| Crystal | System | Functional | Remark | Result |
|---|---|---|---|---|
| hydroxylated m-HfO2(001) surface at a bridging OH coverage of 7.6 nm⁻² | band of the Mo-O stretch of O bonded to Hf and Mo (one mode per cell) at the reacting site after the step O-H* + O-MoO2Cl* → (O)2MoO2* + HCl (earlier: MoO2Cl2 binds at O-H and loses Cl as HCl), 1.1 nm² cell | GGA-PBEsol | not checked against measurements; the product may have lower forms | IR intensity per cell with the field normal to the surface 13 km/mol |
| an O vacancy near the interface of GeO2 on Ge(110) | 5.2 Å into the amorphous GeO2 from interface 1, at a site bonded to 2 Ge | TASK | one site in one model; shallow levels aren't counted; a charge may be bound only by the small cell | equilibrium charge state at EF = E_VBM of Ge 0.00 e; stable charge q with the Fermi energy at the bottom of the Ge conduction band -2 e |
| Si-O hydrolysis step in acidic wet etching of SiO2 (modeled by the Si(OSiH3)F2-OSiH3 cluster) with aqueous H3O⁺ | 6 further explicit waters, etchant at 1 mol/L, associative path | ωB97M-V/C-PCM//B3LYP-D4 | this method missed its lab check; probably too high, as the hydronium must stay beside the bond | Gibbs free energy of association of the separated reactants into the reactant complex at 25 °C 39.2 kJ/mol; Gibbs energy of activation Δ‡G for TS1 measured from the isolated reactants (formation of the Si-O bond, 25 °C) 66.6 kJ/mol; Gibbs free energy at 25 °C of adduct intermediate Int1 referenced to the infinitely separated reactants 52.4 kJ/mol; ΔG of TS2 vs. separated reactants (H transfer, 25 °C) 72.8 kJ/mol; free energy of intermediate 2 (an adduct) with respect to the isolated reactants at 25 °C 69.9 kJ/mol; Gibbs energy ΔG of transition state 3 (hydrogen transfer step) with respect to infinitely separated reactants at 25 °C 70.1 kJ/mol |
| TS of the protolysis Ni(CH2CHCH2)2(g) + PH3(g) → Ni(CH2CHCH2)(PH2)(g) + CH3CHCH2(g) | singlet path | ωB97X-D3(BJ) | - | distance between the Ni and C atoms of the bond being broken 2.00 Å; Mayer bond order for the Ni-C bond being cleaved 1.47; distance between the H and P atoms of the bond being broken 1.87 Å; Mayer bond order for the H-P bond being cleaved 0.38; length of the forming Ni–P bond 2.31 Å; Ni–P Mayer bond order (forming bond) 0.68 |